Simulation summary

Task: estimate the HISS result for Sr2Pb (Pnma).
Answer: calculated band gap E_g 0.32 eV

Task: estimate the MEAM (force field) result for Pt5Mo (P-62m).
Answer: polycrystalline shear modulus in the Voigt-Reuss-Hill approximation 70.46 GPa, E_VRH 194.6 GPa, elastic stiffness coefficient c11 366.7 GPa, elastic stiffness coefficient c12 220.5 GPa, elastic stiffness coefficient c13 218.7 GPa and elastic stiffness coefficient c33 402.4 GPa

Q: What does DFT-HSE06 give for 2H-silver(10-11) surface (film thickness 6.6 Å)?
A: The calculated band gap E_g is 0.00 eV.
As measured, bulk Ag (Fm-3m) has a band gap of 0 eV (a metal, no gap).

Q: What does DFT-HSE06 give for neutral calcium on the yttrium site (site 1 of 2) in Y3Ca2S6 (C2/m) (33-atom host supercell)?
A: The D(E) averaged from about 0.4 eV below to about 0.4 eV above E_F is 0.177 states/eV per atom.

Task: estimate the DFT-PBEsol result for Mo3V2 (R-3m).
Answer: volume 14.4 Å3/atom

Q: What does TM give for Mo4W5Ta (P4/mmm)?
A: The D(E) averaged from about 0.4 eV below to about 0.4 eV above E_F is 0.495 states/eV per atom.

Task: estimate the r²SCAN+SOC result for Au substituting for Ag in Ca2AgIn (Fm-3m) (1 in 8).
Answer: D(E) averaged from about 0.4 eV below to about 0.4 eV above E_F 0.585 states/eV per atom

Q: What does r²SCAN+SOC give for MoWSiGe3(010) surface (Cm) (film thickness 9.8 Å) (remark: doubtful: it includes the strain energy of another functional's geometry)?
A: The γ_surf is 2.23 J/m2.

Q: What does r²SCAN+rVV10 give for Bi12Sn3S19Cl2 (Cm) (pair in the middle configuration)?
A: The minimum Cl–Cl separation is 4.085 angstrom.

Q: What does DFT-r2SCAN give for a neutral Nb vacancy (site 1 of 5) in TaNb7AsP7 (P2) (32-atom cell, from the pure elements)?
A: The formation enthalpy is 4.74 eV.

Q: What does DFT-r2SCAN give for a substitutional yttrium impurity at the lanthanum site in PdRuLaSi2 (I-4m2) (1/9 substitution)?
A: The length of lattice vector a is 4.137 angstrom, the cell length c is 10.34 angstrom, the average distance from the dopant site to its 16 nearest neighbors is 3.233 angstrom and the change in average atomic volume is -0.906 %.

Q: What does MGGAC give for the (100) surface of FePdP (P4/nmm) (5.4 Å film)?
A: The D(E) averaged from about 0.2 eV below to about 0.2 eV above E_F is 0.545 states/eV per atom, the spin polarization around the Fermi energy is -1.45 % and the maximum spin magnetic moment on a single atom is 2.757 μ_B.

Q: What does HISS give for GaY2Si2(100) surface (Immm) (film thickness 4.0 Å)?
A: The WF is 3.34 eV.

Task: estimate the DFT-PBEsol result for MnIrSn (F-43m).
Answer: D(E) averaged from about 0.4 eV below to about 0.4 eV above E_F 0.861 states/eV per atom, spin polarization around the Fermi energy -31.95 %, polycrystalline shear modulus in the Voigt-Reuss-Hill approximation 30.32 GPa, E_VRH 84.64 GPa, elastic stiffness coefficient c11 177.5 GPa and elastic stiffness coefficient c12 114.2 GPa

Q: What does DFT (LDA) give for AuNb8(110) surface (I4/mmm) (film thickness 13.7 Å)?
A: The WF is 4.29 eV.

Task: estimate the HSE06+D3(BJ) result for In substituting for Pt (site 1 of 2) in SnPt3Se8 (P-3m1) (1 in 9).
Answer: substitutional energy 0.06 eV